Calculated properties

Formula; Space group; Case; experiment; Theory; Remark; Result
NbMo8; I4/mmm; -; -; DFT-PBEsol; without LO-TO splitting; highest-frequency Γ mode without LO–TO splitting 269 cm^-1
Ti4Fe3Pd; P4/mmm, No. 123; -; -; DFT (r2SCAN); doubtful; "mean density of states in a window of roughly ±0.4 eV centred on EF 0.727 states/eV per atom; spin polarisation in the vicinity of the Fermi level -6.97 %; maximum atom-resolved spin moment 1.998 μB"
NiFe; P4/nmm, No. 129; (100) face, d_slab = 4.9 Å; -; EAM (force field); -; surface energy σ 2.0 J/m²
InAl2As3; Cmc21; (100) surface, 12.3 Å film; -; DFT-PBEsol; -; surface energy σ 0.7 J/m²
B1 ScSe; -; molybdenum substitutional on scandium, substitution level 1/16; -; rev-vdW-DF2; -; mean density of states in a window of roughly ±0.4 eV centred on EF 0.627 states/eV per atom
Mg6NiO8; Fm-3m; -; -; PBEsol+DMFT; -; calculated electronic band gap 2.5 eV
gamma-CuI; -; (110) face, d_slab = 6.3 Å; CuI (F-43m): electron affinity 3 eV; BLYP; -; E_vac − E_CBM 3.0 eV
ScSnTe; P4/nmm, No. 129; -; -; DFT (r2SCAN); -; "lattice constant a 4.091 Å; c 9.064 Å; crystallographic density Dx 6.378 g/cm^3; mean nearest-neighbour (NN) spacing 2.980 Å; min. internuclear distance 2.892 Å"
Ti2Te3Se3; Pm; -; -; r2SCAN+rVV10; -; calculated electronic band gap 0.0 eV
FrK2Ag2AuBi2; C2/m, No. 12; -; -; PET-MAD-S 1.6 (machine-learned potential); -; cell volume per atom 35 Å3/atom
ZrTaC2; Pmmn, No. 59; (010) face, d_slab = 6.8 Å; -; DFT (r2SCAN); -; E_vac − EF 3.4 eV
TaIrCuNi3; R3m; -; -; DFT (r2SCAN); -; E_f -0.3 eV atom⁻¹
Zr6Co6Li2Ni; Immm, No. 71; -; -; DFT-PBEsol; -; E_f -0.2 eV atom⁻¹
Ca4Pd2N; I4/mmm, No. 139; phosphorus substitutional on nitrogen, substitution level 1/5; -; DFT (r2SCAN); -; mean density of states in a window of roughly ±0.4 eV centred on EF 0.430 states/eV per atom
Co4Pt5Ni; P4/mmm, No. 123; -; -; hybrid DFT (HSE06); doubtful: it includes the strain energy of another functional's geometry; E_f -0.4 eV atom⁻¹
MnFe2Ni4Ga; Amm2, No. 38; -; -; hybrid DFT (HSE06); doubtful: it includes the strain energy of another functional's geometry; E_f -0.2 eV atom⁻¹
antiperovskite Ba3SnO; Pm-3m, No. 221; chlorine substitutional on oxygen, substitution level 1/8; -; DFT (r2SCAN); doubtful; "net spin magnetic moment per cell 0.003 μB; maximum atom-resolved spin moment 0.000 μB"
chalcopyrite-type CuPN2; -; platinum substitutional on phosphorus, substitution level 1/8; -; LC-ωPBE; -; "calculated energy of the lowest unoccupied state relative to the highest occupied state 4.935 eV; net spin magnetic moment per cell 1 μB; maximum atom-resolved spin moment 0.253 μB"
MgB; R-3m; (11-20) surface, 4.7 Å film; -; WC; doubtful; mean density of states in a window of roughly ±0.2 eV centred on EF 0.446 states/eV per atom
PtB; P-3m1, No. 164; (10-10) face, d_slab = 13.3 Å; -; MS-B86bl; doubtful: it includes the strain energy of another functional's geometry; surface energy σ 1.6 J/m²
BaNiZnAs2; I-4m2, No. 119; -; -; DFT-PBEsol; -; cell volume per atom 20 Å3/atom
PbSnCdSe3; C2, No. 5; -; -; DFT (r2SCAN); -; cell volume per atom 27 Å3/atom
Co4Fe4PdPt3Ni4; C2/m; -; -; BEEF-vdW; doubtful: it includes the strain energy of another functional's geometry; E_f 0.0 eV atom⁻¹
Ti7Nb3; C2/m, No. 12; (100) face, d_slab = 13.0 Å; -; DFT-PBEsol; -; E_vac − EF 3.8 eV